Simulation summary

Zr2PS2 in #166
functional: LDA
bulk modulus: 59 GPa

Cd4ZnSeSTe3 in #8
functional: Stillinger-Weber (force field)
bulk modulus: 51 GPa

AlMg5Ca6 in #71
functional: PBEsol
bulk modulus: 29 GPa

Au3Mg2Ca in #123
functional: r2SCAN
bulk modulus: 77 GPa

ScNb2B4 in Immm
functional: PBEsol
bulk modulus: 249 GPa

Nb3W2Mo3 in P-1
functional: PBEsol
remark: doubtful: it relaxed to a cell whose proportions differ from the given one's by over 8%
bulk modulus: 254 GPa

Pd6Cu2Ge in P-62m
functional: MACE-MPA-0 (machine-learned potential)
bulk modulus: 144 GPa

SrScP in P4/nmm
functional: PBEsol
bulk modulus: 28 GPa

SnCaS2 in #123
functional: PBEsol
bulk modulus: 62 GPa

Ta5Sn in Cmmm
functional: PET-OMat-S (machine-learned potential)
bulk modulus: 174 GPa

ZnCaAsCl in #166
functional: PET-OMAD-S+D3(BJ) (machine-learned potential)
bulk modulus: 42 GPa

MoTaZr2C4 in #160
functional: PBEsol
bulk modulus: 290 GPa

LaC8 in #191
functional: PBEsol
bulk modulus: 184 GPa

MnTlAsI6 in #149
functional: PBEsol
bulk modulus: 17 GPa

SnPb2Mg2S5 in #166
functional: PBEsol
bulk modulus: 65 GPa

TaGeSb in #129
functional: PBEsol
bulk modulus: 141 GPa

Sc2GeO5 in I41/amd
functional: rigid-ion Morse (force field)
bulk modulus: 175 GPa

W2ZrO8 in #12
functional: PBEsol
bulk modulus: 27 GPa
measured: W2ZrO8 (cubic, P213): bulk modulus 72.5 GPa

SnHfS3Se in #44
functional: PET-OMAD-S (machine-learned potential)
bulk modulus: 39 GPa

PdCo3 in #194
functional: MACE-MPA-0 (machine-learned potential)
bulk modulus: 182 GPa

Ni12Co5Fe in #65
functional: PET-OMat-S (machine-learned potential)
bulk modulus: 193 GPa

Al5NP4 in Imm2
functional: PET-MAD-S 1.6 (machine-learned potential)
bulk modulus: 95 GPa

CrCuSrAs2 in #119
functional: MACE-MPA-0 (machine-learned potential)
bulk modulus: 52 GPa

BiSrK in #194
functional: MACE-MPA-0 (machine-learned potential)
bulk modulus: 21 GPa